First-principles data

1. B1 Ba2 Br1 O3 (P-3m1, No. 164), B vacancy: r2SCAN with HSE06 band edges (−/2−) charge transition level above the VBM 3.13 eV, (−/2−) charge transition level below the CBM 1.75 eV, (2−/3−) charge transition level above the VBM 3.23 eV, (2−/3−) charge transition level below the CBM 1.66 eV
2. As1 Be1 P1 Si1 (I2_12_12_1, No. 24), substitutional Li on the Be site: DD-RSH-CAM (0/−) charge transition level above the VBM 0.07 eV, (0/−) charge transition level below the CBM 1.53 eV
3. rutile GeO2, vacancy-F pair (V_Ge–F_O): HSE06 (remark: F_O–v_Ge(+1) can rearrange into a lower defect; the host may rearrange around F_O–v_Ge(+1); the host may rearrange around F_O–v_Ge(0); F_O–v_Ge can rearrange into a lower defect) (+/0) charge transition level above the VBM 1.21 eV, (+/0) charge transition level below the CBM 2.53 eV
4. α-PbO2-type SnO2 (Pbcn), Ga on Sn's site: HSE06 (remark: further charges may be stable) (0/−) charge transition level above the VBM 1.09 eV, (0/−) charge transition level below the CBM 2.04 eV